Simulation summary

Formula; Space group; Case; Method; Remark; Result
Ti3MoCo2Si2Ge; Amm2; -; r²SCAN; -; "mass per unit volume 6.512 g/cm³; average nearest-neighbour interatomic distance 2.433 Å"
Ga2 Mg1 Rh4 Zn1; I4̄m2, #119; -; r²SCAN; -; "mass per unit volume 9.731 g/cm³; average nearest-neighbour interatomic distance 2.585 Å; unit cell dimension a 6.026 Å; unit-cell edge length c 12.05 Å"
LiAg2Cl3; Cmcm; -; r²SCAN; -; "mass per unit volume 4.535 g/cm³; average nearest-neighbour interatomic distance 2.613 Å; unit cell dimension a 5.458 Å; unit-cell edge length b 16.33 Å; unit-cell edge length c 5.408 Å"
Ga5 Pd1 Ru4; P4/mmm, #123; -; r²SCAN; -; "mass per unit volume 10.45 g/cm³; average nearest-neighbour interatomic distance 2.583 Å; unit cell dimension a 3.021 Å; unit-cell edge length c 14.97 Å; mean Pd-site bond distance (CN = 14) 2.823 Å"
Bi1 N1 Se2 U2; P4̄m2, #115; -; PBEsol; -; "mass per unit volume 11.44 g/cm³; average nearest-neighbour interatomic distance 2.779 Å; unit cell dimension a 3.854 Å; unit-cell edge length c 8.378 Å; mean Se-site bond distance (CN = 4) 2.806 Å"
cubic perovskite rubidium magnesium fluoride; -; -; r²SCAN; -; "mass per unit volume 4.167 g/cm³; average nearest-neighbour interatomic distance 2.193 Å; unit cell dimension a 4.051 Å; mean Mg-site bond distance (CN = 6) 2.025 Å"
Ga4NSb3; P3m1; -; r²SCAN; -; "mass per unit volume 5.585 g/cm³; average nearest-neighbour interatomic distance 2.397 Å; unit cell dimension a 4.096 Å; unit-cell edge length c 13.47 Å; mean Sb-site bond distance (CN = 4) 2.604 Å"
Co1 Fe5 Pt4; Pmmm, #47; -; PBEsol; -; "mass per unit volume 14.38 g/cm³; average nearest-neighbour interatomic distance 2.561 Å; unit cell dimension a 2.664 Å; unit-cell edge length b 3.650 Å; unit-cell edge length c 13.29 Å; mean Co-site bond distance (CN = 12) 2.573 Å"
ordered Zn₀.₇₅Hg₀.₂₅Se; Fmm2, #42; Amm2 ordering; HSE06; -; "mass per unit volume 6.022 g/cm³; average nearest-neighbour interatomic distance 2.493 Å; unit cell dimension a 8.228 Å; unit-cell edge length b 8.230 Å; unit-cell edge length c 11.61 Å"
Cr1 H6 Li3; C2/m, #12; -; r²SCAN; -; "mass per unit volume 1.590 g/cm³; average nearest-neighbour interatomic distance 1.762 Å; unit cell dimension a 8.498 Å; unit-cell edge length b 4.900 Å; unit-cell edge length c 4.758 Å; lattice parameter β (conventional cell) 123.7 deg"
TiNbMn4; F-43m; -; r²SCAN; doubtful; "mass per unit volume 7.425 g/cm³; average nearest-neighbour interatomic distance 2.561 Å; unit cell dimension a 6.858 Å; mean Nb-site bond distance (CN = 16) 2.875 Å"
Ca6 Li1 N3 Na2 Te3; C2/m, #12; -; r²SCAN; -; "mass per unit volume 3.685 g/cm³; average nearest-neighbour interatomic distance 2.517 Å; unit cell dimension a 11.46 Å; unit-cell edge length b 6.855 Å; unit-cell edge length c 8.253 Å; lattice parameter β (conventional cell) 93.06 deg"